Crystal & Space group & System & Functional & Remark & Formation enthalpy [eV/atom] \\
\hline
Hf$_{3}$ScC$_{2}$S$_{2}$ & #156 & - & HSE06 & doubtful: it includes the strain energy of another functional's geometry & -1.50 \\
ZnAs$_{2}$F$_{12}$ & #2 & - & rev-vdW-DF2 & - & -2.07 \\
Nb3Pt4 & I4/mmm & - & r2SCAN & - & -0.67 \\
K$_{2}$Te$_{5}$ & #12 & - & PBEsol & - & -0.50 \\
Al$_{2}$Pd$_{5}$Mg & #139 & - & PET-OMat-S (machine-learned potential) & - & -0.80 \\
Ca2IrGaO6 & C2/m & - & r2SCAN & - & -2.15 \\
LiRuO3 & R-3c & - & r2SCAN & - & -1.45 \\
BaNaP & #216 & - & LDA & - & -0.79 \\
Sb$_{4}$Ta$_{2}$O$_{11}$ & #2 & - & PBEsol & - & -2.03 \\
Pd$_{5}$YCdAsP & #99 & - & r2SCAN-L & doubtful: it includes the strain energy of another functional's geometry & -0.68 \\
SbAlAs$_{2}$ & #156 & - & LDA & - & -0.01 \\
Zr$_{2}$C & #62 & - & PBEsol & - & -0.66 \\
CuSr & #221 & - & r2SCAN & - & 0.10 \\
Ge7S2SeTe4 & R3m & - & PBEsol & - & -0.14 \\
CoFeVSi & #93 & - & PBEsol & - & -0.44 \\
GaIn$_{3}$Y$_{4}$O$_{12}$ & #2 & - & PBEsol & - & -2.68 \\
Sn$_{5}$Ge$_{3}$O$_{8}$ & #99 & P4mm order with 17% unlike pairs & r2SCAN+rVV10 & - & -1.33 \\
TiRuBi$_{2}$O$_{6}$ & #12 & - & MACE-MPA-0 (machine-learned potential) & - & -1.57 \\
LaCoSb & I41md & - & LDA & - & -0.66 \\
Ag$_{2}$Sb$_{2}$MnSe$_{6}$ & #12 & - & PBEsol & - & -0.22 \\
Rb2InBiI6 & Fm-3m & - & WC & - & -1.01 \\
InNi$_{2}$Sm$_{2}$ & #65 & - & MACE-MPA-0 (machine-learned potential) & - & -0.48 \\
CoFeTaTi & #216 & - & r2SCAN+rVV10 & - & -0.23 \\
In$_{6}$Sn$_{3}$Te$_{11}$Se & #8 & - & rev-vdW-DF2 & - & -0.28 \\
BaPbCoGe2 & I4mm & - & HSE06 & - & -0.12 \\
Mn$_{3}$GeSn$_{2}$ & #191 & spins ferromagnetic & optB88-vdW & doubtful: it includes the strain energy of another functional's geometry & 0.02 \\
Al$_{2}$Ni$_{2}$PtCu & #38 & - & r2SCAN & - & -0.52 \\
Pb$_{4}$Sn$_{3}$SeTe$_{6}$ & #12 & - & TPSS & doubtful: it includes the strain energy of another functional's geometry & -0.39 \\
BiAg$_{2}$LiCl$_{6}$ & #146 & - & HSE06 & doubtful: it includes the strain energy of another functional's geometry & -1.02 \\
Ti6PdPt & Pm-3 & - & LDA & doubtful: it includes the strain energy of another functional's geometry & -0.53 \\
orthorhombic copper silver aluminum telluride CuAgAl2Te4 & Ama2, no. 40 & - & r2SCAN & - & -0.36 \\
PdSrSb$_{2}$O$_{6}$ & #146 & - & MACE-MPA-0 (machine-learned potential) & - & -1.41 \\